| Crystal | Space group | Case | Theory | Remark | Result |
|---|---|---|---|---|---|
| SnGe3C2 | Cm | at 2 GPa | r²SCAN | - | longest Ge bond length in the first coordination shell 2.052 Å; ΔV/V -1.939 % |
| orthorhombic Ti₂GaGe₃ | Amm2, orthorhombic | +1.6% biaxial strain in the (001) plane | r²SCAN | - | longest Ge bond length in the first coordination shell 3.218 Å; out-of-plane strain ε⊥ for the (001) orientation -0.939 % |
| orthorhombic Pd₃Cu₂Ge | Cmmm, orthorhombic | -3% uniaxial strain along [010] | r²SCAN | - | longest Ge bond length in the first coordination shell 2.836 Å; avg. transverse strain εT 1.261 % |
| MnP-type PtGe | Pnma | +1.5% biaxial strain in the (100) plane | r²SCAN | - | longest Ge bond length in the first coordination shell 2.690 Å; out-of-plane strain ε⊥ for the (100) orientation -1.517 % |
| Zr4V3CrGe4 | C2/m | at 5 GPa | r²SCAN | - | longest Ge bond length in the first coordination shell 2.825 Å; ΔV/V -2.915 % |
| Zr3Co4Ge4 | Immm | -0.8% biaxial strain in the (001) plane | r²SCAN | - | longest Ge bond length in the first coordination shell 2.853 Å; out-of-plane strain ε⊥ for the (001) orientation 0.495 % |
| monoclinic Si₂SnGe | Cc, monoclinic | -1% uniaxial strain along [001] | HSE06 | - | longest Ge bond length in the first coordination shell 2.631 Å; avg. transverse strain εT 0.210 % |
| orthorhombic GeSi₅ | Imm2, orthorhombic | +3% uniaxial strain along [001] | PBEsol | - | longest Ge bond length in the first coordination shell 2.412 Å; avg. transverse strain εT -0.791 % |
| monoclinic Sn₃Ge₃Se₂Te₄ | Cm, monoclinic | - | r2SCAN+rVV10 | doubtful: the cell's symmetry or starting geometry may have kept it from a lower structure | longest Ge bond length in the first coordination shell 3.222 Å |
| WGe5C6 | C222 | at 3 GPa | r²SCAN | - | longest Ge bond length in the first coordination shell 2.001 Å; ΔV/V -1.585 % |
| thortveitite-type scandium digermanate | C2/m, monoclinic | -0.75% biaxial strain in the (100) plane | HSE06 | - | longest Ge bond length in the first coordination shell 1.754 Å; out-of-plane strain ε⊥ for the (100) orientation 0.728 % |